Computed values

the reactant complex of the gas-phase ligand exchange AlH(CH3)2 + SiH(CH3)3 → AlH2(CH3) + Si(CH3)4 (singlet) was studied in ωB97X-D3(BJ), where its scissile Al–C bond distance equals 1.96 Å, its Al-C Mayer bond order (bond broken by the reaction) equals 1.06, its scissile Si–H bond distance equals 1.52 Å, its Si-H Mayer bond order (bond broken by the reaction) equals 0.72, its separation of the aluminum and hydrogen atoms between which the reaction forms a bond equals 1.91 Å and its MBO of the Al–H bond that forms in the reaction equals 0.20. Within ωB97X-D3(BJ), the Sn(CH3)3Cl···Al(CH3)Cl2 product complex formed by gas-phase ligand exchange between Sn(CH3)4 and AlCl3 (singlet spin state) is found to have a separation of the aluminum and carbon atoms between which the reaction forms a bond of 1.94 Å and a MBO of the Al–C bond that forms in the reaction of 1.11.